Computed values

At the PBE0-D3(BJ) level, the gas-phase reaction AsH2(tBu) → AsH2 + tBu shows a As-C distance to the leaving ligand in the reactant of 1.999 Å, a total Wiberg-Mayer bond order to the leaving ligand of 0.93, a relaxed force constant of the bond that breaks of 210 N/m, a Bader charge on the leaving ligand in the reactant of -0.21 e and an electronic dissociation energy to unrelaxed fragments of 272 kJ/mol. According to PBE0-D3(BJ), the gas-phase reaction As(vinyl)3 → As(vinyl)2 + vinyl has a As-C distance to the leaving ligand in the reactant of 1.944 Å, a total Wiberg-Mayer bond order to the leaving ligand of 0.95, a relaxed force constant of the bond that breaks of 248 N/m, a Bader charge on the leaving ligand in the reactant of -0.34 e and an electronic dissociation energy to unrelaxed fragments of 319 kJ/mol. At the PBE0-D3(BJ) level, the gas-phase reaction AsMe2Ph → AsMe2 + Ph shows a As-C distance to the leaving ligand in the reactant of 1.956 Å, a total Wiberg-Mayer bond order to the leaving ligand of 0.94, a relaxed force constant of the bond that breaks of 259 N/m, a Bader charge on the leaving ligand in the reactant of -0.34 e and an electronic dissociation energy to unrelaxed fragments of 329 kJ/mol. According to PBE0-D3(BJ), the gas-phase reaction AsMe2(CF3) → AsMe2 + CF3 has a As-C distance to the leaving ligand in the reactant of 2.007 Å, a total Wiberg-Mayer bond order to the leaving ligand of 0.87, a relaxed force constant of the bond that breaks of 228 N/m, a Bader charge on the leaving ligand in the reactant of -0.44 e and an electronic dissociation energy to unrelaxed fragments of 295 kJ/mol. According to PBE0-D3(BJ), the gas-phase reaction As(nPr)Cl2 → AsCl2 + nPr has a As-C distance to the leaving ligand in the reactant of 1.960 Å, a total Wiberg-Mayer bond order to the leaving ligand of 0.96, a relaxed force constant of the bond that breaks of 229 N/m, a Bader charge on the leaving ligand in the reactant of -0.19 e and an electronic dissociation energy to unrelaxed fragments of 292 kJ/mol. At the PBE0-D3(BJ) level, the gas-phase reaction AsMe2(nPr) → AsMe2 + nPr shows a As-C distance to the leaving ligand in the reactant of 1.970 Å, a total Wiberg-Mayer bond order to the leaving ligand of 0.95, a relaxed force constant of the bond that breaks of 239 N/m, a Bader charge on the leaving ligand in the reactant of -0.28 e and an electronic dissociation energy to unrelaxed fragments of 301 kJ/mol. At the PBE0-D3(BJ) level, the gas-phase reaction AsH2Ph → AsH2 + Ph shows a As-C distance to the leaving ligand in the reactant of 1.954 Å, a total Wiberg-Mayer bond order to the leaving ligand of 0.97, a relaxed force constant of the bond that breaks of 261 N/m, a Bader charge on the leaving ligand in the reactant of -0.31 e and an electronic dissociation energy to unrelaxed fragments of 322 kJ/mol. According to PBE0-D3(BJ), the gas-phase reaction As(iPr)3 → As(iPr)2 + iPr has a As-C distance to the leaving ligand in the reactant of 2.002 Å, a total Wiberg-Mayer bond order to the leaving ligand of 0.93, a relaxed force constant of the bond that breaks of 209 N/m, a Bader charge on the leaving ligand in the reactant of -0.26 e and an electronic dissociation energy to unrelaxed fragments of 283 kJ/mol. According to PBE0-D3(BJ), the gas-phase reaction AsH2(nPr) → AsH2 + nPr has a As-C distance to the leaving ligand in the reactant of 1.973 Å, a total Wiberg-Mayer bond order to the leaving ligand of 0.99, a relaxed force constant of the bond that breaks of 234 N/m, a Bader charge on the leaving ligand in the reactant of -0.24 e and an electronic dissociation energy to unrelaxed fragments of 300 kJ/mol.